First-principles data

crystal & space group & system & expt. & theory & remark & result \\
\hline
Ti2Nb3CN4 & P-6m2 & neutral Ti vacancy, 40-atom cell & - & DFT (PBEsol) & - & N(E) within ~0.4 eV of E$_{F}$ 0.356 states/eV per atom \\
L10 NiFe & P4/mmm, No. 123 & copper on the iron site, 1/16 substitution & - & r2SCAN meta-GGA & - & N(E) within ~0.4 eV of E$_{F}$ 0.620 states/eV per atom; near-E$_{F}$ spin polarization -56.31 %; net spin magnetic moment per cell 53.84 μB; maximum local spin moment 3.032 μB \\
SiSn & Cm & Ga substituting for Sn (next to 4 Si), 6.25% Ga & - & BLYP & - & N(E) within ~0.4 eV of E$_{F}$ 0.124 states/eV per atom \\
hexagonal YCu$_{3}$Al$_{2}$ & P6/mmm, No. 191 & neutral copper-on-aluminum antisite defect, 36 atoms per supercell & - & r2SCAN+SOC & - & N(E) within ~0.4 eV of E$_{F}$ 0.434 states/eV per atom \\
C15 YbIr$_{2}$ & - & - & - & optB88-vdW & - & N(E) within ~0.4 eV of E$_{F}$ 0.885 states/eV per atom \\
Rh3Al & P4/mbm & - & - & DFT (PBEsol) & - & N(E) within ~0.4 eV of E$_{F}$ 0.858 states/eV per atom \\
tetragonal Ba$_{2}$CaAu & P4mm, No. 99 & - & - & r2SCAN meta-GGA & - & N(E) within ~0.4 eV of E$_{F}$ 0.980 states/eV per atom \\
triclinic In$_{4}$Ga$_{2}$N$_{5}$As & P1, No. 1 & neutral nitrogen monovacancy (site 4 of 5), 24 atoms per supercell & - & HISS & - & N(E) within ~0.4 eV of E$_{F}$ 0.156 states/eV per atom \\
tetragonal La$_{2}$NbIr$_{4}$Ge$_{3}$ & P$\bar{4}$m2, No. 115 & neutral lanthanum monovacancy, 30 atoms per supercell & - & r2SCAN meta-GGA & - & N(E) within ~0.4 eV of E$_{F}$ 0.593 states/eV per atom \\
orthorhombic Sr$_{3}$CaAu$_{8}$Al$_{4}$ & Imm2, No. 44 & - & - & DFT-LDA & - & N(E) within ~0.4 eV of E$_{F}$ 0.443 states/eV per atom \\
tetragonal Ti$_{2}$NbAl$_{9}$ & I4/mmm, No. 139 & hafnium on the titanium site, 1/8 substitution & - & HSE12 & - & N(E) within ~0.4 eV of E$_{F}$ 0.235 states/eV per atom \\
hexagonal Ti$_{4}$C$_{2}$GeSn & P$\bar{6}$m2, No. 187 & - & - & r2SCAN meta-GGA & - & N(E) within ~0.4 eV of E$_{F}$ 0.423 states/eV per atom \\
cubic VCo$_{7}$ & Fm$\bar{3}$m, No. 225 & - & - & LDA (VWN) & doubtful & N(E) within ~0.4 eV of E$_{F}$ 1.332 states/eV per atom; near-E$_{F}$ spin polarization -35.09 %; maximum local spin moment 1.608 μB \\
orthorhombic SnSeTe & Pnma, No. 62 & bismuth on the tin site, 1/8 substitution & - & HSE06 hybrid DFT & - & N(E) within ~0.4 eV of E$_{F}$ 0.176 states/eV per atom \\
rock salt plutonium monophosphide & - & - & ordered moment = 0.77 μB (NaCl type, for Pu, neutron diffraction) & BEEF-vdW & - & N(E) within ~0.4 eV of E$_{F}$ 2.581 states/eV per atom; near-E$_{F}$ spin polarization 98.28 %; maximum local spin moment 4.981 μB \\
φ-AgIn2 & I4/mcm & Ta substituting for In, 1 in 16 & - & v2-sregTM & - & N(E) within ~0.4 eV of E$_{F}$ 0.462 states/eV per atom \\